MnAl<sub>2</sub>Br<sub>2</sub>Cl<sub>6</sub> (space group C2/m, #12) was studied in r²SCAN+U+rVV10, where its electron effective mass along b equals 40 m₀. Within r2SCAN meta-GGA, Ba(OH)F (space group Pmn2<sub>1</sub>, #31) is found to have an effective electron mass in the c direction of 0.48 m₀, a conduction-band effective mass along a of 0.52 m₀ and an electron effective mass along b of 0.54 m₀. C<sub>4</sub>H<sub>12</sub>Cu<sub>3</sub>Mo<sub>2</sub>N<sub>2</sub>O<sub>10</sub> (space group P-1, #2) was studied in r²SCAN+U+rVV10, where its electron mass 3° off the a-axis equals 42 m₀. MgCdSeS (space group P3m1, #156) was studied in r²SCAN+rVV10, where its effective mass of electrons in the (001) plane equals 0.19 m₀ and its effective electron mass in the c direction equals 0.20 m₀. Sr<sub>3</sub>Hf<sub>2</sub>TiO<sub>9</sub> (space group P-3m1, #164) was studied in r2SCAN meta-GGA, where its effective mass of electrons in the (001) plane equals 0.88 m₀ and its effective electron mass in the c direction equals 0.92 m₀. Tl<sub>3</sub>HgCd<sub>2</sub>F<sub>9</sub> (space group P-3m1, #164) was studied in r2SCAN meta-GGA, where its effective mass of electrons in the (001) plane equals 1.4 m₀ and its effective electron mass in the c direction equals 0.98 m₀. Within r²SCAN+rVV10, Sr<sub>2</sub>SnSbAs (space group P2<sub>1</sub>/m, #11) is found to have an electron effective mass along b of 0.10 m₀, an effective mass of electrons at an angle of 2° to the crystallographic c axis of 0.31 m₀ and an effective electron mass at 2° to the a* axis of 0.84 m₀. diholmium triselenide (Ho<sub>2</sub>Se<sub>3</sub>) (space group Fddd, #70) was studied in r²SCAN+rVV10, where its electron effective mass along b equals 0.32 m₀, its conduction-band effective mass along a equals 0.41 m₀ and its effective electron mass in the c direction equals 0.44 m₀. Within r2SCAN meta-GGA, sodium hexafluorostannate(IV) (Na<sub>2</sub>SnF<sub>6</sub>) (space group P4<sub>2</sub>/mnm, #136) is found to have an effective mass of electrons in the (001) plane of 0.72 m₀ and an effective electron mass in the c direction of 0.69 m₀. Na<sub>2</sub>NpTeO<sub>7</sub> (space group Ama2, #40) was studied in r2SCAN meta-GGA, where its conduction-band effective mass along a equals 14 m₀. Within r²SCAN+rVV10, Tl<sub>2</sub>NpTe<sub>3</sub> (space group C2/m, #12) is found to have an effective electron mass at 15° to the [10−1] direction of 7.4 m₀, an effective electron mass at 17° to the [101] direction of 9.4 m₀ and an electron effective mass along b of 9.7 m₀. Na<sub>2</sub>CeP<sub>2</sub> (space group P-3m1, #164) was studied in r2SCAN meta-GGA, where its effective mass of electrons in the (001) plane equals 41 m₀ and its effective electron mass in the c direction equals 38 m₀. Within r²SCAN+rVV10, BaTeS3 (space group Pnma) is found to have an electron effective mass along b of 0.52 m₀, an effective electron mass in the c direction of 1.2 m₀ and a conduction-band effective mass along a of 2.6 m₀. Within r2SCAN meta-GGA, YCd<sub>3</sub>P<sub>3</sub> (space group P6<sub>3</sub>/mmc, #194) is found to have an effective mass of electrons in the (001) plane of 0.48 m₀ and an effective electron mass in the c direction of 2.9 m₀. Within r²SCAN+U, LiCrAs<sub>2</sub>O<sub>7</sub> (space group C2, #5) is found to have a m<sub>e</sub>* (16° from c*) of 1.4 m₀, an electron mass 16° off the a-axis of 2.2 m₀ and an electron effective mass along b of 2.7 m₀. Within r²SCAN+U, Sr<sub>4</sub>CoFeO<sub>8</sub> (space group Cmmm, #65) is found to have an effective electron mass in the c direction of 0.68 m₀, a conduction-band effective mass along a of 0.82 m₀ and an electron effective mass along b of 1.7 m₀.